Calculated properties

ωB97M-V with measured sublimation enthalpies gives the reaction Ir(acac)(CO)2(g) + 1/2 CH3OH(g) → Ir(s) + Hacac(g) + 1/2 HCHO(g) + 2 CO(g) (Hacac: acetylacetone (enol), acac: acetylacetonate) (remark: this method missed its lab check) a ΔH_rxn(298 K) of 0.93 eV.

CCSD(T) with measured sublimation enthalpies gives the ruthenium growth reaction RuF5(gas) + 5/6 Al(CH3)3(gas) → Ru(solid) + 5/6 AlF3(gas) + 5/2 CH3F(gas) a ΔH_rxn(298 K) of -7.96 eV.

ωB97M(2) with measured sublimation enthalpies gives the reaction Ni(tmeda)Cl2(g) + 1/2 Si2H6(g) → Ni(s) + tmeda(g) + SiCl2(g) + 3/2 H2(g) (tmeda: tetramethylethylenediamine) (remark: the same calculation in ωB97M-V missed its lab check) a ΔH_rxn(298 K) of 1.32 eV.

ωB97M-V with measured sublimation enthalpies and rev-vdW-DF2's formation energy of the solid gives the reaction MoBr4(gas) + 12 SiHCl3(gas) ⟶ MoSi2(solid) + 4 SiBrCl3(gas) + 6 SiCl4(gas) + 6 H2(gas) (remark: this method missed its lab check) a ΔH_rxn(298 K) of -4.53 eV.

ωB97M(2) with measured sublimation enthalpies gives the reaction W((CH3)3CN)2(N(CH3)2)2(g) → W(s) + 2 CH3C(CH2)CH3(g) + 4 HCN(g) + 5 H2(g) (remark: the same calculation in ωB97M-V missed its lab check) a ΔH_rxn(298 K) of 7.71 eV.

ωB97M-V with measured sublimation enthalpies and rev-vdW-DF2's formation energy of the solid predicts that the reaction Ni(tmeda)Cl2(g) + 10/3 SiH2I2(g) → NiSi(s) + tmeda(g) + 5/3 SiI4(g) + 2/3 SiHCl3(g) + 3 H2(g) (tmeda: tetramethylethylenediamine) (remark: this method missed its lab check) has a ΔH_rxn(298 K) of -1.54 eV.

ωB97M-V with measured sublimation enthalpies predicts that the reaction Rh(hfac)(CO)2(g) + 17/2 H2(g) → Rh(s) + 4 CO(g) + 3 CH4(g) + 6 HF(g) (hfac: hexafluoroacetylacetonate) (remark: this method missed its lab check) has a ΔH_rxn(298 K) of -4.65 eV.

ωB97M-V with measured sublimation enthalpies gives the reaction Cu(hfac)(cod)(g) + Zn(C2H5)2(g) → Cu(s) + Zn(C2H5)(hfac)(g) + cod(g) + 1/2 C2H4(g) + 1/2 C2H6(g) (cod: 1,5-cyclooctadiene, hfac: hexafluoroacetylacetonate) (remark: this method missed its lab check) a ΔH_rxn(298 K) of -0.85 eV.

ωB97M-V with measured sublimation enthalpies predicts that the net reaction Mo(C6H6)2(gas) + 6 NH3(gas) → Mo(solid) + 6 HCN(gas) + 6 CH4(gas) (remark: this method missed its lab check) has a ΔH_rxn(298 K) of 3.06 eV.

ωB97M-V with measured sublimation enthalpies and rev-vdW-DF2's formation energy of the solid predicts that the reaction TaH3Cp2(g) + 2 SiH3CH3(g) → TaSi2(s) + 2 CpH(g) + 2/3 CH3CCH(g) + 31/6 H2(g) (remark: this method missed its lab check) has a ΔH_rxn(298 K) of 1.94 eV.

CCSD(T) with measured sublimation enthalpies and rev-vdW-DF2's formation energy of the solid gives the reaction Ni(Me-amd)2(g) + Si2H6(g) → NiSi2(s) + 2 CH3NC(CH3)NCH2(g) + 4 H2(g) (Me-amd: N,N'-dimethylacetamidinate) a ΔH_rxn(298 K) of 0.07 eV.

ωB97M-V with measured sublimation enthalpies and rev-vdW-DF2's formation energy of the solid predicts that the reaction 2 NiCp(NO)(g) + 5 [Al(CH3)2Cl]2(g) + 25/2 H2(g) → Ni2Al3(s) + 2 AlCp(g) + 5 Al(CH3)Cl2(g) + 15 CH4(g) + 2 NH3(g) + 2 H2O(g) (remark: this method missed its lab check) has a ΔH_rxn(298 K) of -11.82 eV.

ωB97M-V with measured sublimation enthalpies and rev-vdW-DF2's formation energy of the solid predicts that the formation of solid TiSi2 from TiI4(g) and 3 Si2H6(g) with release of SiI4(g), 3 H2(g) and 3 SiH4(g) (remark: this method missed its lab check) has a ΔH_rxn(298 K) of -1.99 eV.

ωB97M-V with measured sublimation enthalpies and rev-vdW-DF2's formation energy of the solid gives the reaction 11/3 AlH3(N(CH3)3)(g) + 1/2 [NiCl2]2(g) → NiAl3(s) + 2/3 AlCl3(g) + 11/3 N(CH3)3(g) + 11/2 H2(g) (remark: this method missed its lab check) a ΔH_rxn(298 K) of -3.69 eV.

CCSD(T) with measured sublimation enthalpies and rev-vdW-DF2's formation energy of the solid gives the reaction 5 MoOCl4(g) + 13/3 Si3H8(g) → Mo5Si3(s) + 5 SiCl4(g) + 5 SiO(g) + 52/3 H2(g) a ΔH_rxn(298 K) of -18.89 eV.

ωB97M-V with measured sublimation enthalpies and rev-vdW-DF2's formation energy of the solid gives the reaction Sc(Me-amd)Cp2(g) + 3 [AlCl3]2(g) + 8 H2(g) → Al3Sc(s) + Al(Me-amd)Cl2(g) + 2 AlCp(g) + 16 HCl(g) (Me-amd: N,N'-dimethylacetamidinate) (remark: this method missed its lab check) a ΔH_rxn(298 K) of 22.51 eV.